Calculated properties

Ge substituting for Ni (site 4 of 4) in MnFe8Co3Ni4 (P4mm) (12.5% Ge) was studied in DFT-PBEsol (remark: doubtful), where its density of states within about 0.4 eV of the Fermi level equals 1.196 states/eV per atom, its spin polarisation near the Fermi level equals -6.44 %, its net spin moment of the cell equals 43.2 μB and its largest spin moment on one atom equals 2.563 μB.